With DFT-PBEsol, we obtain for orthorhombic KNbO3 (biaxially strained by +0.8% in the (010) plane) a strain energy of 1.691 meV/atom and an average in-plane stress (tensile positive) of 2.597 GPa.
Calculations on Al2PSb [R3m] (-4.5% biaxial strain in the (10-10) plane, other dimensions held) with PET-OMAD-S+D3(BJ) (machine-learned potential) yield a strain energy of 51.81 meV/atom and an average in-plane stress (tensile positive) of -8.430 GPa.
Calculations on Mn3Pt2 [P4/mmm] (+1% uniaxial strain along [100]) with DFT-r2SCAN (remark: not the ground state; doubtful) yield a strain energy of 0.679 meV/atom and a longitudinal stress in uniaxial tension (+) or compression (−) of 1.346 GPa.
With DFT-PBEsol, we obtain for RbNbSe3 [#36] (biaxially strained by -1% in the (001) plane) a strain energy of 0.774 meV/atom and an average in-plane stress (tensile positive) of -0.459 GPa.
With PET-MAD-S 1.6 (machine-learned potential), we obtain for Sc3Ti3Ru2Al4 [#139] (strained +2.25% in shear between [100] and [001]) a strain energy of 2.114 meV/atom and a shear stress of 1.826 GPa.
Calculations on Ag5BrI4 [I4/mmm] (-2% biaxial strain in the (110) plane) with CHGNet 0.3.0+D3(BJ) (machine-learned potential) yield a strain energy of 3.086 meV/atom and an average in-plane stress (tensile positive) of -0.945 GPa.
Calculations on RbAsS2 [Cc] (+1% biaxial strain in the (010) plane) with SevenNet-0 (machine-learned potential) yield a strain energy of 0.581 meV/atom and an average in-plane stress (tensile positive) of 0.259 GPa.
Calculations on hexagonal perovskite Ba5Ta4O15 (uniaxially strained by -0.8% along [1-100]) with DFT-r2SCAN yield a strain energy of 0.596 meV/atom and a longitudinal stress in uniaxial tension (+) or compression (−) of -1.671 GPa.
Calculations on orthorhombic BaTiO3 (strained +2.25% in shear between [001] and [010]) with PET-OMat-S (machine-learned potential) yield a strain energy of 0.280 meV/atom and a shear stress of 0.281 GPa.
Calculations on Hf3Fe2Ni [#123] (+3% [100] uniaxial strain, lateral dimensions fixed) with WC (remark: doubtful) yield a strain energy of 12.56 meV/atom.
With DFT-r2SCAN, we obtain for MgCd2S3 [#119] (uniaxially strained by +0.5% along [001]) a strain energy of 0.035 meV/atom and a longitudinal stress in uniaxial tension (+) or compression (−) of 0.136 GPa.
Calculations on Sr6Bi3IBr2 [#12] (biaxially strained by +4.5% in the (001) plane) with MACE-MPA-0 (machine-learned potential) yield a strain energy of 20.66 meV/atom and an average in-plane stress (tensile positive) of 1.727 GPa.